Q: What does r2SCAN-D4/SMD//B3LYP-D4 give for the breaking of the Ge-O bond in a cluster model of SiGe oxide, Ge(OH)₃-OSiH₃, on reaction with HF in the aqueous phase (1 further explicit water, etchant at 1 mol/L, associative path) (remark: this method missed its lab check)?
A: The Gibbs energy of the reactant complex relative to the separated reactants (25 °C) is 17.1 kJ/mol, the Gibbs energy of the first transition state relative to the separated reactants (Ge-F forms and 2 H transfers, 25 °C) is 35.2 kJ/mol, the Gibbs energy of the second transition state relative to the separated reactants (2 H transfers, 25 °C) is 26.7 kJ/mol, the Gibbs energy of the second intermediate relative to the separated reactants (adduct, 25 °C) is 14.3 kJ/mol, the Gibbs energy of the third transition state relative to the separated reactants (Ge-O breaks, 25 °C) is 22.5 kJ/mol and the Gibbs energy of the product complex relative to the separated reactants (25 °C) is 13.6 kJ/mol.

Task: estimate the ωB97M-V/C-PCM//B3LYP-D4 result for HF-induced Ge–F bond rupture in Ge(OH)₃-F in aqueous media (3 further explicit waters, etchant at 1 mol/L, associative path) (remark: this method missed its lab check).
Answer: Gibbs energy of the reactant complex relative to the separated reactants (25 °C) 19.5 kJ/mol, Gibbs energy of the first transition state relative to the separated reactants (Ge-F forms and H transfer, 25 °C) 25.4 kJ/mol, Gibbs energy of the intermediate relative to the separated reactants (adduct, 25 °C) 4.9 kJ/mol, Gibbs energy of the second transition state relative to the separated reactants (Ge-F breaks and H transfer, 25 °C) 24.3 kJ/mol and Gibbs energy of the product complex relative to the separated reactants (25 °C) 19.6 kJ/mol